AuCuGa2O4 in P-6m2
functional: r²SCAN
E_f: -1.4 eV per atom

ordered Ba0.5Sr0.5CuGa in P-3m1
functional: r2SCAN+SOC
E_f: -0.3 eV per atom

AsSiW6 in Pm-3
functional: HSE06
E_f: 0.2 eV per atom

AgCd2InS2Se2 in Fmm2
functional: r2SCAN+D3(BJ)
remark: doubtful: it includes the strain energy of another functional's geometry
E_f: -0.7 eV per atom

MgCdH2O2F2 in Pm
functional: SevenNet-0 (machine-learned potential)
E_f: -2.0 eV per atom

CdCl3Cs2I in I4mm
functional: r²SCAN
E_f: -1.8 eV per atom

AgPd2W in P4/mmm
functional: MACE-MPA-0 (machine-learned potential)
E_f: 0.0 eV per atom

BaLa2Co in R3m
functional: LAK
remark: doubtful: it includes the strain energy of another functional's geometry
E_f: 0.2 eV per atom

Pt4GaGe in P4/mmm
functional: r²SCAN
E_f: -0.5 eV per atom

AsHMg2 in R-3m
functional: r²SCAN
E_f: -0.5 eV per atom

ClK2ORb in P4/mbm
functional: r²SCAN
E_f: -1.6 eV per atom

dinickel silicide in P-62m
functional: MACE-MPA-0 (machine-learned potential)
E_f: -0.6 eV per atom
experiment: Ni2Si (Pnma): formation enthalpy -144 kJ/mol (298 K)

PtS2Se2Sn in P-6m2
functional: r2SCAN+rVV10
E_f: -0.1 eV per atom

C2GaPTi4 in P-6m2
functional: r2SCAN+SOC
E_f: -1.0 eV per atom

ordered Ga0.75Al0.25Sb in Pmm2
functional: BEEF-vdW
E_f: -0.2 eV per atom

silver zinc phosphate in I-4
functional: LDA
E_f: -1.8 eV per atom

AlMo6Si in Pm-3
functional: PET-MAD-S 1.6 (machine-learned potential)
E_f: -0.3 eV per atom

TiW3 in Pm-3n
functional: MS-B86bl
E_f: 0.1 eV per atom

ordered HgSn0.5Ge0.5As2 in I-42m
functional: LDA
E_f: 0.1 eV per atom

AgLaSe4Sr2 in P2/m
functional: HSE06
E_f: -1.8 eV per atom

ZrTa2Ru6In3 in Cmmm
functional: r2SCAN+SOC
E_f: -0.4 eV per atom

HfIn2Tl in I-4m2
functional: OFR2
E_f: 0.0 eV per atom

ordered SnS0.6Se0.4 in Immm
functional: HSE06
remark: doubtful: it includes the strain energy of another functional's geometry
E_f: -0.4 eV per atom

H6KRuY in F-43m
functional: RPA@r2SCAN
E_f: -0.4 eV per atom